[r²SCAN+rVV10] EuLiSb in P6₃/mmc: K0 = 38 GPa
[r2SCAN] Pt₂GdSi₂ in P4/nmm: K0 = 164 GPa